According to DD-PBE0 on HSE06 geometries, a Cr_Ga center in InGaZnO₄ (P2/m, no. 10) (Ga and Zn ordered in rows, charge +2, spin 1/2, about Cs symmetry, nucleus: Ga with 5 O at 1.86 to 2.10 Å, 3.33 Å from the atom with the most spin, mean of 2 alike) (remark: the isotropic part lacks core polarization) has an isotropic ⁶⁹Ga hyperfine coupling a of 6.01 MHz and an axial ⁶⁹Ga hyperfine coupling b (A∥ = a + 2b) of 0.41 MHz.

According to LAK + Boltzmann transport with a constant relaxation time, Li₅Tl₂ (R3̄m, no. 166) (r2SCAN lattice parameters and atomic positions) (remark: the same calculation in r2SCAN missed its lab check on Hall coefficients for a constant mean free path; a component's sign depends on the scattering that is assumed) has an ordinary weak-field Hall coefficient at 295 K (negative if electron-like) (field along a) of -0.415 ×10⁻¹⁰ m³/C, an ordinary weak-field Hall coefficient at 295 K (negative if electron-like) (field along c) of 1.85 ×10⁻¹⁰ m³/C and an ordinary weak-field Hall coefficient at 295 K (negative if electron-like) (averaged over directions) of 0.339 ×10⁻¹⁰ m³/C.

At the RPBE//rev-vdW-DF2 level, the reaction TaF* + H* → Ta* + HF* on N-terminated ε-TaN(10-11) (remark: freeing the products takes more than this barrier; a reactant or product has no intact minimum) shows an activation barrier from the separately adsorbed reactants of 3.45 eV.

According to PBEsol, Cu4 adsorbed on single-layer 1T-SnS₂ (lowest-energy isomer identified, without surface reaction) (remark: the same calculation in r2SCAN+rVV10 missed its lab check; rests on an intact structure that is metastable against reacting with the surface) has a binding energy per atom against isolated adatoms (positive if bound) of -0.43 eV, an energy per atom relative to the bulk metal of 1.15 eV, a binding energy per atom against free atoms (positive if bound) of 2.93 eV and an energy to split into adsorbed clusters of 2 and 2 atoms of -0.98 eV.

At the ωB97M-V//ωB97X-D3(BJ) level, gaseous RuBr2(CO)4 (name: dibromotetracarbonylruthenium) shows a change in the cation's energy on relaxing from the neutral's geometry of -0.70 eV and a change in the anion's energy on relaxing from the neutral's geometry (the anion is in loosely held pieces) of -0.79 eV.

At the transition-state theory on r2SCAN+rVV10 level, the reaction O-H* + ZnCl2 → O-ZnCl* + HCl (first ligand exchange) on hydroxylated bixbyite In2O3(111), with 3.4 bridging OH per nm² (1.78 nm² cell) (remark: this method missed its lab check on barriers; the products lie above the transition state) shows a log10 of the rate constant of crossing the barrier in s⁻¹ (from the adsorbed state, 100 °C) of -13.6, a log10 of the rate constant of crossing the barrier in s⁻¹ (from the adsorbed state, 200 °C) of -7.8, a log10 of the rate constant of crossing the barrier in s⁻¹ (from the adsorbed state, 300 °C) of -3.9 and a log10 of the rate constant of crossing the barrier in s⁻¹ (from the adsorbed state, 400 °C) of -1.3.

According to rev-vdW-DF2, the CH₂CHCCH₂ + O → CH₂CHCCH + OH reaction with all species adsorbed on Mo(110) (remark: not checked against measurements) has a reaction energy (each species adsorbed separately) of 0.39 eV.

At the LC-ωPBE-D3(BJ)/SMD//B3LYP-D4 level, the aqueous cleavage of the Si-Si bond of Si(OSiH3)2(SiH3)-SiH3 (a cluster model of silicon under its native oxide) by water (pure water, 3 explicit water molecules added, direct reaction, no adduct formed) (remark: this method missed its lab check) shows a Gibbs energy barrier at 25 °C (largest rise from the reactants or any minimum reached first) of 99.9 kJ/mol and a log10 of the Eyring rate per bond in s⁻¹ (25 °C, in pure water) of -4.7.

At the DD-PBE0 on HSE06 geometries level, the Fᵢ-O_N associate in hexagonal GaN (charge +1, spin 1/2, about C1 symmetry, nucleus: Ga with 4 N at 1.95 to 1.96 Å, 2.7 Å from the atom with the most spin) (remark: this charge is never the stable one; the sign means little, as η is near 1) shows a quadrupole coupling eQVzz/h of ⁶⁹Ga of 2.73 MHz.

According to rev-vdW-DF2//r2SCAN+rVV10, the reaction [C4H9O3P]H* + Hf(MeCp)2Me(OMe) → [C4H9O3P]Hf(MeCp)2(OMe)* + CH4 (Hf(MeCp)2Me(OMe) = methoxo(methyl)bis(methylcyclopentadienyl)hafnium) at a full inhibitor layer of butylphosphonic acid (bound by BuPO3H2 → PC4H10O3* + ½ H2; 5.4 per nm²) on bare Cu(111) (1.48 nm² cell) (remark: not checked against measurements; from a constrained structure, not a true saddle) has a transition-state energy (relative to the separated reactants) of 4.67 eV and an activation barrier (from the adsorbed state) of 5.17 eV.

At the HSE06-D3(BJ)//r2SCAN+rVV10 level, the ligand transfer F* + Si(CH3)4 → CH3* + SiF(CH3)3, which hands CH3 to a top Zn atom (originally bonded to 5 F) on (110) surface of ZnF₂ (cell area 1.65 nm²) (remark: r2SCAN+rVV10 missed its lab check on barriers) shows an activation barrier (from the adsorbed state) of 1.87 eV, a transition-state energy (relative to the separated reactants) of 0.97 eV, a reverse barrier (from the adsorbed products) of 1.41 eV and an overall barrier (largest rise from any state to a later one, desorption included) of 1.87 eV.

According to transition-state theory on r2SCAN+rVV10, the reaction Si-F + HF → Si-F + HF of one molecule with one Si-F bond in 7 at.% F-doped silica glass (SiOF) modeled as Si₃₆F₈O₆₈ (for one typical Si–F bond of length 1.59 Å, with Si bound to 1 F and 3 O and the departing F bound to 1 Si) (remark: not checked against measurements; the glass is a bond-switching model; no tunnelling or back reaction) has a log10 of the prefactor in s⁻¹ (including the zero-point term, 25 °C) of 12.7, a log10 of the rate constant in s⁻¹ (once the molecule is beside the bond, 400 °C) of -0.2, a log10 of the rate per bond in s⁻¹ (in equilibrium with the gas at 1 bar, 400 °C) of -2.8, a log10 of the prefactor in s⁻¹ (including the zero-point term, 400 °C) of 11.9, a log10 of the rate constant in s⁻¹ (once the molecule is beside the bond, 900 °C) of 4.6 and a log10 of the rate per bond in s⁻¹ (in equilibrium with the gas at 1 bar, 900 °C) of 0.8.

According to r2SCAN + T-matrix, a Br_C center in 3C-SiC (charge state +3) (remark: not checked against measurements; the defect's scattering is probably a little low; a weak resonance can come from the cell's size) has a resonant phonon-scattering frequency of 5.0 THz.

According to rev-vdW-DF2//r2SCAN+rVV10, the reaction Ge2H6(g) → GeH3* + GeH3* (dissociative adsorption; the two halves go to facing atoms of two dimer rows) at whichever two nearby dimer atoms give the lowest path (bare Si and bare Si) on clean Si(001)-(2×1) under +1.5% biaxial strain (surface supercell of 2.44 nm²) (remark: r2SCAN+rVV10 missed its lab check on barriers; a barrierless path may exist; a spin crossing wasn't calculated; the path was followed in a higher electronic state) has an activation barrier (from the adsorbed state) of 0.41 eV, a transition-state energy (relative to the separated reactants) of -0.08 eV, a reverse barrier of 1.89 eV and an overall barrier (largest rise from any state to a later one) of 0.41 eV.

At the r2SCAN level, chlorine interstitial defect in a-Ga-Zn-O, Ga/Zn = 1/5 (site where it sits as a chloride ion in charge state -1, Cl bonded to two Zn atoms at 2.33 and 2.59 Å, E_F at the CBM, relative to ½Cl₂) (remark: a learned potential made the glass; not checked against measurements; one site in one model) shows a formation energy (charge -1) of -1.66 eV.

At the transition-state theory on r2SCAN+rVV10 level, the reaction [C5H7O2]* + Ru(C6H6)(chd) → [C5H7O2]Ru(C6H6)* + chd (Ru(C6H6)(chd) = (benzene)(1,3-cyclohexadiene)ruthenium) at a full inhibitor layer of acetylacetone (enol) (bound by Hacac + NH2* → C5H7O2* + NH3; 3.4 per nm²), less one molecule per cell, on amorphous Si3N4 with 4.3 NH2 and 4.3 NH per nm² (1.16 nm² cell, gas at 10 Pa) (remark: not checked against measurements; from a constrained structure, not a true saddle; its edge-sharing tetrahedra may be unusually reactive; one patch of a glass that a learned potential made; the slab has a lower form; the true top may be higher; with estimated vibrations) shows a Arrhenius activation energy of the reaction from the adsorbed state (250 °C) of 2.66 eV, a log10 of the prefactor of the reaction from the adsorbed state in s⁻¹ (250 °C) of 13.3, a log10 of the rate constant of the reaction from the adsorbed state in s⁻¹ (250 °C) of -12.4 and a log10 of the reaction probability per collision (250 °C) of -24.7.

According to LAK on r2SCAN geometries, an O atom (neighbours Ga at 1.83 Å (which has 4 O), Ga at 1.88 Å (4 O), In at 2.09 Å (4 O); 2.98 Å from the defect) at an O vacancy (charge +1; the missing O was bonded to 1 In and 2 Ga; nearest metals Ga at 1.8 Å, In at 2.0 Å, Ga at 2.5 Å, Ga at 3.4 Å and Ga at 3.5 Å) in amorphous In-Ga oxide (In:Ga = 1:5) (remark: a learned potential made the glass) has a net s spin on the atom (in its PAW sphere) of 0.008 electrons and a net p spin on the atom (in its PAW sphere) of 0.056 electrons.

According to LAK + Landauer transport, the Al-rich antiphase boundary on (1 0 0) with displacement vector 1/2[1 -1 0] in L12 Al3Lu (remark: the same calculation in r2SCAN missed its lab check on pure metals' clean boundaries) has a specific resistance of 1.51 fΩ m², a mean electron reflection probability of 46.3 % and a Landauer conductance per area of 0.3075 ×10¹⁵ S/m².

At the rev-vdW-DF2 level, the reaction Al(CH3)(Cp)* → Al(CH3)* + (Cp)* on Al-terminated θ-CuAl2(001) shows a Al-C distance in the transition state (breaking bond) of 2.89 Å, a magnitude of the transition state's imaginary frequency (rigid slab) of 17 cm-1 and a zero-point correction to the forward barrier of 0.00 eV.

At the optB88-vdW//rev-vdW-DF2 level, *SiCl₃CH₃ → *CH₃ + *SiCl₃ on the Si-terminated (111) facet of NiSi₂ (remark: the same calculation in rev-vdW-DF2 missed its lab check) shows an activation barrier from the adsorbed reactant of 1.86 eV and an energy of the transition state relative to the gas-phase reactant of 1.33 eV.

According to r2SCAN-D4/SMD//B3LYP-D4, the aqueous cleavage of the Ge-S bond of Ge(OH)3-SGeH3 (a cluster model of sulfur-passivated germanium) by HCl (3 extra explicit H2O, [preassociated etchant] = 1 M, associative mechanism) (remark: this method missed its lab check) has a Gibbs energy barrier at 25 °C (largest rise from the reactants or any minimum reached first) of 72.2 kJ/mol and a log10 of the Eyring rate per bond in s⁻¹ (25 °C, 1 mol/L of preassociated etchant) of 0.2.

At the r2SCAN level, F_O in amorphous In-Ga-Zn-O (In:Ga:Zn = 1:2:1) (charge state +1, fluoride ion, F–Ga bond lengths 1.88 and 2.24 Å) (remark: a learned potential made the glass) shows a highest harmonic wavenumber of the defect's atoms, with the host held of 433 cm-1 and a Bader charge of that F of -0.79 e.

According to DD-PBE0 on r2SCAN geometries, an additional aluminum atom in the amorphous Al₂SiO₅ matrix (average of the lowest-energy sites of the cells) (remark: not checked against measurements; a learned potential made the glass) has a transition level above valence band (+1/0) of 6.37 eV.

At the PBE0-D3(BJ)/SMD//B3LYP-D4 with 12 explicit outer waters level, the reaction of [Ge(C₆H₄O₂)(OH)₂(H₂O)] with C₆H₆O₂ in water to give [Ge(C₆H₄O₂)₂(H₂O)₂] and H₂O (ligand, in any protonation state: catecholate) (remark: not checked against measurements, and ωB97M-V/SMD's mean absolute error on binding constants is 1.8 log units) shows a log10 of the equilibrium constant at 25 °C of 6.0.

According to PBEsol + non-self-consistent spin-orbit coupling on rescaled r2SCAN geometries, a free-standing 1.74 nm thick (110) film of Ag (Fm-3m) (12 atomic layers, 300 K, current along [001]) (remark: not checked against measurements) has a ballistic conductance per width (Fermi level shifted by -0.2 eV) of 16.9 G₀/nm, a ballistic conductance per width (Fermi level shifted by -0.1 eV) of 17.0 G₀/nm, a ballistic conductance per width (Fermi level shifted by +0.1 eV) of 17.3 G₀/nm and a ballistic conductance per width (Fermi level shifted by +0.2 eV) of 17.2 G₀/nm.

According to transition-state theory on r2SCAN+rVV10 with PBEsol's prefactor, a single ruthenium adatom at a B step with a triangular microfacet on Ru(0001), with In in every third edge site (remark: this method missed its lab check on barriers; the adatom is metastable, as it's lower once it enters or rearranges the surface; functionals disagree on its spin; the slab's magnetism may be an artefact; the added element's arrangement is assumed; the prefactor is assumed, and may be tenfold off) has a rate per path of descending the step by exchange (25 °C) of 6.1e+06 s⁻¹, a rate per path of descending the step by exchange (100 °C) of 8.7e+07 s⁻¹, a rate per path of descending the step by exchange (250 °C) of 1.8e+09 s⁻¹ and a rate per path of descending the step by exchange (400 °C) of 9.7e+09 s⁻¹.

At the ωB97M-V with measured sublimation enthalpies level, the reaction Rh(MeCp)(chd)(g) + 24 HCOOH(g) → Rh(s) + 36 CO(g) + 39/2 H2(g) + 12 H2O(g) (chd: 1,3-cyclohexadiene) (remark: this method missed its lab check) shows a reaction enthalpy at 298 K of 22.24 eV.

At the LAK on r2SCAN geometries level, GaAs:Si (F-43m, [Si] = 1.4×10²¹ cm⁻³, 6.25% of the Ga sublattice) (regularly spaced neutral dopants, constrained to the pristine r2SCAN cell, no SO coupling) (remark: the same calculation in HSE06 missed its lab check) shows a theoretical change in the band gap (undoped host with as many electrons in jellium) of -0.011 eV.

According to PBE0-D3(BJ), gaseous RuF (remark: spin-orbit coupling is treated only roughly) has an energy of the sextet relative to the quartet of 28.4 kJ/mol and an energy of the broken-symmetry doublet relative to the quartet of 59.4 kJ/mol.

According to HSE06, the V_O-V_O associate in ordered Hf₀.₅Zr₀.₅O₂ (Pc, no. 7) (polar orthorhombic phase, Hf and Zr in alternate (001) planes, charge +1, spin 1/2, on the O site with 1 Hf and 2 Zr at a mean 2.11 Å and the O site with 2 Hf and 2 Zr at a mean 2.19 Å, about C1 symmetry, nucleus: O with 2 Zr at 2.06 to 2.13 Å and 1 Hf at 2.15 Å, 2.13 Å from the atom with the most spin) has an isotropic ¹⁷O hyperfine coupling a of -7.56 MHz, an axial ¹⁷O hyperfine coupling b (A∥ = a + 2b) of -2.87 MHz, a quadrupole coupling eQVzz/h of ¹⁷O of 0.91 MHz, a field-gradient asymmetry η of 0.77, a net spin on the atom (in its Voronoi cell) of 0.042 electrons and a net s spin on the atom (in its PAW sphere) of 0.001 electrons.

According to CCSD(T)//PBE0-D3(BJ), the gas-phase reaction Ta(NEt)H3 → Ta(NEt)H2 + H (remark: not checked against measurements) has a bond dissociation enthalpy at 298 K of 337.7 kJ/mol.

At the r2SCAN+rVV10 level, a Pca2_1 HfO₂ (100) slab in vacuum (4 cation layers) (polarization along c, H₂O adsorbed on both sides, 2 per side per 25 Å² surface cell) (remark: not checked against measurements) shows an effective coordination number in cation layer 1 (counted from the surface, mean of both faces) of 6.9 and an effective coordination number in cation layer 2 (counted from the surface, mean of both faces) of 6.9.